revTPSS run on alpha-tungsten hemicarbide (P-3m1, No. 164) finished: electronic DOS in a window of about ±0.2 eV centered on the Fermi energy = 0.468 states/eV per atom, mean Fermi velocity ⟨v_F⟩ = 6.952 10⁵ m/s, E − E(P-31m) = 59.92 meV/atom
DFT (LDA) run on indium(II) sulfide, two-dimensional (2D) nanosheet finished: VBM depth below vacuum = 6.48 eV
SevenNet-0 (machine-learned potential) run on BaCo2ZrO6 (P4/mmm, No. 123) finished: lowest optical-branch frequency at the BZ center (negative for an imaginary mode) = -212.1 cm⁻¹
SevenNet-0 (machine-learned potential) run on MgZn5O6 (Cm, No. 8) finished: bulk elastic modulus = 131 GPa